Compound	Space group	Theory	Result
LaAg2Sn2	C2/m, No. 12	r²SCAN	calculated energy gap 0.00 eV
BaCa5Ag6	Cmmm, No. 65	r²SCAN	Ba 5d partial density of states at the Fermi level per eV per Ba atom 1.39; Ca 3d partial density of states at the Fermi level per eV per Ca atom 0.74; Ag 4d partial density of states at the Fermi level per eV per Ag atom 0.033
Y9In3C2	P-3m1	r²SCAN	cell volume per atom 25.4 Å^3/atom
La2Ni2Ag	P4/mbm, No. 127	r²SCAN	color coordinate L* 81; color coordinate a* 1; CIELAB b* 4; chroma in the CIE L*a*b* colour space 4